Calculated properties

Compound & Case & Theory & Remark & Result \\
\hline
decomposition of surface-bound CHOH to surface-bound COH and hydrogen adatom on Co(0001) & - & r²SCAN+rVV10//rev-vdW-DF2 & not checked against measurements & ΔE of reaction with adsorbates at infinite separation -0.62 eV \\
reaction TaCp(CO)* → Ta(CO)* + (Cp)* on Si-terminated TaSi2(10-12) & - & RPBE//rev-vdW-DF2 & this method puts whole depositions too far uphill; the surface itself rearranges & ΔE of reaction with adsorbates at infinite separation 1.27 eV \\
SiH$_{2}$I_ad → SiH$_{2}$_ad + I_ad on PtSi (011) (Si-terminated, axes b < a < c) & - & optB88-vdW//rev-vdW-DF2 & not checked against measurements & ΔE of reaction with adsorbates at infinite separation -0.30 eV \\
monoclinic ZrO$_{2}$(-111), hydroxylated (4.5 bridging OH per nm²) & reaction O-H* + HfCpCl3 → O-Hf(C5H5)Cl2* + HCl (HfCpCl3 = trichloro(cyclopentadienyl)hafnium), 1.33 nm² supercell & optB88-vdW//r²SCAN+rVV10 & not checked against measurements & energy of the separated products relative to the separated reactants -1.57 eV \\
the reaction Si2Cl6* → 2 SiCl3* on Si-terminated C49-TiSi2(021) (axes a < c < b) & - & r²SCAN+rVV10//rev-vdW-DF2 & not checked against measurements & ΔE of reaction with adsorbates at infinite separation -1.37 eV \\
surface decomposition of COOH* to CO$_{2}$* + H* on the Al termination of Al$_{3}$Ta(110) & - & optB88-vdW//rev-vdW-DF2 & not checked against measurements & ΔE of reaction with adsorbates at infinite separation -0.15 eV \\
LaF$_{3}$(0001) slab & ligand transfer F* + Hacac → acac* + HF, which hands acac to a top La atom (originally bonded to 9 F), 1.33 nm² surface cell & RPBE//r²SCAN+rVV10 & not checked against measurements; other bonds change too & energy of the adsorbed product state with respect to the separated reactants 0.54 eV \\
cyclo[C(O)CCHCHCHCHCHCH]* → cyclo[C(O)CCCHCHCHCHCH]* + H* on Cu(111) & - & optB88-vdW//rev-vdW-DF2 & not checked against measurements & ΔE of reaction with adsorbates at infinite separation 0.78 eV \\
a-Si$_{2}$N$_{2}$O with NH$_{2}$, OH and NH surface densities of 1.7, 3.4 and 3.4 nm⁻² & reaction O-H* + PH2(tBu) → O-PH(tBu)* + H2 (PH2(tBu) = (tert-butyl)phosphine), 1.18 nm² supercell & ωB97M-V//r²SCAN+rVV10 & not checked against measurements; its edge-sharing tetrahedra may be unusually reactive; one patch of a glass that a learned potential made; the gaseous product is hardly bound there; the slab has a lower form & reaction energy before product desorption, relative to the separated reactants -0.14 eV \\
surface reaction TiHCl$_{3}$* → TiCl$_{3}$* + H* on the Al-terminated γ-TiAl(110) surface & - & r²SCAN+rVV10//rev-vdW-DF2 & this method puts whole depositions too far uphill; the energy of spin polarization is rev-vdW-DF2's; the slab's lower magnetic state isn't used & ΔE of reaction with adsorbates at infinite separation 0.01 eV \\
reaction cyclo[CH(SiCl2)CHCHCHCH]* → cyclo[CH(SiCl)CHCHCHCH]* + Cl* on Si-terminated ZrSi2(021) (axes c < a < b) & - & RPBE//rev-vdW-DF2 & not checked against measurements & ΔE of reaction with adsorbates at infinite separation -0.64 eV \\
α-cristobalite SiO2(101) with 4.9 single silanols per nm² & reaction O-SiHCl2* + NH2 → O-SiCl2* + NH3 (hydrogen abstraction by a radical; following O-H* + SiHCl3 → O-SiHCl2* + HCl; the grafted Si is bonded to one O of the surface), 1.63 nm² cell & r²SCAN+rVV10 & not checked against measurements & energy of the separated products relative to the separated reactants -0.74 eV; pre-desorption reaction energy E$_{rxn}$ (vs. separated reactants) -0.85 eV; energy required to desorb the gaseous product 0.11 eV \\